Crystal; System; Method; Remark; Absorption energy (μ_O = E(H2O) − E(H2), gas-phase references, exothermic negative) [eV]; Relative energy (on-surface oxygen taken as zero) [eV]
Cu(111) with subsurface interstitial O; O in its lowest-energy position at 2.15–4.3 Å depth, 2.0 atoms nm⁻²; RPBE on rescaled rev-vdW-DF2 geometries; the same calculation in rev-vdW-DF2 missed its lab check on pure metals; 2.73; 1.75